Simulation summary

SeTeZr, two-dimensional crystal | GGA-PBE | unit cell dimension a: 3.871 Å | average distance from each atom to its closest neighbor: 2.766 Å | thickness d from the bottommost to the topmost atom: 3.381 Å | Zr–neighbour distance averaged over the 6 closest atoms: 2.807 Å
FeNi₃ [I4/mmm], Ga_Fe center, 1 in every 8 substituted | GGA-PBE | unit cell dimension a: 3.546 Å | lattice parameter c: 7.098 Å | average distance from the impurity site to the 12 nearest atoms: 2.531 Å | volume change per atom: 0.397 %
InKSn [F4̄3m] | GGA-PBE | unit cell dimension a: 7.488 Å
CuInPI [I212121], Ni substituting for Cu, 1 in 8 | GGA-PBE | unit cell dimension a: 5.823 Å | b lattice parameter: 6.093 Å | lattice parameter c: 12.56 Å | average distance from the impurity site to the 2 nearest atoms: 2.168 Å | volume change per atom: -0.891 %
AsIn₅P₄ [I4̄m2], Cd_In center (site 2 of 3), 10% Cd substitution | GGA-PBE | unit cell dimension a: 4.229 Å | lattice parameter c: 30.18 Å | average distance from the impurity site to the 4 nearest atoms: 2.587 Å | volume change per atom: -0.252 %
CuLi₂O₂ [Immm], F_O center, 10% F substitution | GGA-PBE | unit cell dimension a: 2.941 Å | b lattice parameter: 3.720 Å | lattice parameter c: 9.371 Å | average distance from the impurity site to the 6 nearest atoms: 2.060 Å | volume change per atom: 1.746 %
21R-SiC [R3m], B substituting for C (site 1 of 7), 4.76% B | GGA-PBEsol | unit cell dimension a: 3.088 Å | lattice parameter c: 53.21 Å | average distance from the impurity site to the 4 nearest atoms: 1.944 Å | volume change per atom: 1.057 %
tetragonal P₂Zn₃, Ge_P center (site 3 of 3), 1 in every 16 substituted | GGA-PBEsol | unit cell dimension a: 7.967 Å | lattice parameter c: 11.31 Å | average distance from the impurity site to the 6 nearest atoms: 2.470 Å | volume change per atom: 0.315 %
Ti7WC4 [R3m] | r2SCAN meta-GGA | unit cell dimension a: 6.050 Å | lattice parameter c: 14.78 Å
AlNaSTe [Pmm2] | r2SCAN meta-GGA | unit cell dimension a: 3.875 Å | b lattice parameter: 4.192 Å | lattice parameter c: 6.917 Å
CaSr₃, slab cut parallel to the (111) plane, ~14 Å thick | GGA-PBE | unit cell dimension a: 8.352 Å | average distance from each atom to its closest neighbor: 4.056 Å | thickness d from the bottommost to the topmost atom: 10.08 Å
TaNbC [C2/m], F substituting for C, under +1.5% of biaxial strain in the (11-20) plane, 1 in 8 | GGA-PBE | unit cell dimension a: 5.505 Å | b lattice parameter: 3.104 Å | lattice parameter c: 10.09 Å | average distance from the impurity site to the 6 nearest atoms: 2.341 Å | volume change per atom: 0.013 %
CaMg₄Sr [P6₃mc], Cd_Mg center (site 2 of 2), 4.17% Cd substitution | GGA-PBEsol | unit cell dimension a: 6.303 Å | lattice parameter c: 10.03 Å | average distance from the impurity site to the 6 nearest atoms: 3.061 Å | volume change per atom: -0.874 %
Ge₃Si [R3̄m], As_Ge center (site 2 of 3), +1% biaxial strain in the (0001) plane (cubic {111}), 1 in 24 substituted | GGA-PBE | unit cell dimension a: 4.057 Å | lattice parameter c: 39.27 Å | average distance from the impurity site to the 4 nearest atoms: 2.542 Å | volume change per atom: 0.357 %
In4Al2P3Sb3 [Cm], Ge substituting for Al (next to 3 P and 1 Sb), 25% Ge | r2SCAN meta-GGA | unit cell dimension a: 15.97 Å | b lattice parameter: 4.323 Å | lattice parameter c: 10.24 Å | average distance from the impurity site to the 4 nearest atoms: 2.617 Å | volume change per atom: 0.664 %
Ruddlesden–Popper O₇Sr₃Ti₂ | GGA-PBEsol | unit cell dimension a: 3.887 Å | lattice parameter c: 20.22 Å; vs experiment: a = 3.9, c = 20.4 Å (Ruddlesden-Popper)